Simulation summary

Within PET-OMat-S (machine-learned potential), magnesium replacing hafnium in cotunnite hafnium oxide (Pnma) (1 of 8 replaced) is found to have a substitution energy of 6.96 eV.
Within PET-OMAD-S (machine-learned potential), scandium replacing calcium in BaCaLa2Rh (P2/m) (1 of 6 replaced) is found to have a substitution energy of 0.10 eV.
Within HSE06 hybrid DFT, Mo substituting for Sb in Sc2SbSe (Pnma) (1 in 8) is found to have a substitution energy of 4.79 eV.
Phosphorus replacing boron in magnesium boron nitride (Mg3BN3) (P4/mmm) (1 of 8 replaced) was studied in DFT (PBEsol) (remark: doubtful), where its substitution energy equals 1.82 eV.
Within vdW-DF3-opt2, chlorine replacing bromine (2-fold site) in potassium tribromide (KBr3) (R-3m) (1 of 24 replaced) is found to have a substitution energy of 0.24 eV.
Gallium replacing titanium in Ti3Pt (Pm-3n) (1 of 24 replaced) was studied in HSE06 hybrid DFT, where its substitution energy equals -0.27 eV.
Within DFT-LDA, As substituting for O in pyrite-type SnO2 (Pa-3) (1 in 16) (remark: doubtful: it includes the strain energy of another functional's geometry) is found to have a substitution energy of 7.09 eV.
Within MACE-MPA-0 (machine-learned potential), gallium replacing zinc in Ni4Cu3Zn (I4/mmm) (1 of 4 replaced) is found to have a substitution energy of -0.73 eV.
Within r²SCAN+D3(BJ), Cl substituting for S (site 1 of 3) in Cu2CdSiS4 (Pmn21) (1 in 16) is found to have a substitution energy of 1.98 eV.
Within SCAN+rVV10, germanium replacing antimony (site 4 of 6) in a sheet of Sb2SSeTe (1 of 18 replaced) (remark: doubtful: it includes the strain energy of another functional's geometry) is found to have a substitution energy of 0.68 eV.
Lead replacing antimony in Sr4SbTe3 (Pm-3m) (1 of 4 replaced) was studied in r2SCAN meta-GGA, where its substitution energy equals 1.09 eV.
Within AM05, gallium replacing boron (next to 3 As and 1 P) in In3B3P5As (P3m1) (1 of 9 replaced) (remark: doubtful: it includes the strain energy of another functional's geometry) is found to have a substitution energy of -1.20 eV.
Al substituting for Ga (next to 8 Ga and 4 Hf) in HfZrGa6 (P4/mmm) (1 in 24) was studied in BLYP (remark: doubtful: it includes the strain energy of another functional's geometry), where its substitution energy equals -0.28 eV.
Ru substituting for Ir in CaZrIr4Si4 (P4/mmm) (1 in 12) was studied in r2SCAN meta-GGA, where its substitution energy equals 0.39 eV.
Within MACE-MPA-0 (machine-learned potential), Ge substituting for Al in Ta3Ru4Al (P4/mmm) (1 in 4) is found to have a substitution energy of 1.25 eV.
Within DFT (PBEsol), rhodium replacing antimony (site 1 of 2) in hexagonal GST-147 (1 of 12 replaced) (remark: doubtful: it includes the strain energy of another functional's geometry) is found to have a substitution energy of 0.31 eV.